Within DFT-r2SCAN, the ordered W<sub>1.5</sub>Mo<sub>1.5</sub>Al(11-20) surface [R32, no. 155] is found to have a surface energy of 3.09 J/m2.

Within DFT-r2SCAN, Li<sub>2</sub>Ti<sub>2</sub>As<sub>2</sub>O [I4/mmm, no. 139] is found to have a shear elastic modulus of 46 GPa and a Young's modulus (Y) of 114 GPa.

KNaLaNbO<sub>5</sub> [P4/nmm, no. 129] was studied in DFT-r2SCAN, where its D<sub>calc</sub> equals 4.48 g cm⁻³ and its crystal binding energy relative to isolated atoms equals 5.87 eV/atom.

Within DFT-r2SCAN, Heusler ScCu<sub>2</sub>Al is found to have a shear elastic modulus of 57 GPa and a Young's modulus (Y) of 147 GPa.